Formula, Functional, Remark, Reaction barrier referenced to the separately adsorbed reactants [eV]
CHNC(CH3)NC* + O* → CNC(CH3)NC* + OH* on Ru(0001), optB88-vdW//rev-vdW-DF2, the same calculation in rev-vdW-DF2 missed its lab check, 1.76
the reaction cyclo[CCHCHCHCHCH]* + O* → cyclo[CCCHCHCHCH]* + OH* on Mo(110), r2SCAN+rVV10//rev-vdW-DF2, the same calculation in rev-vdW-DF2 missed its lab check, 1.69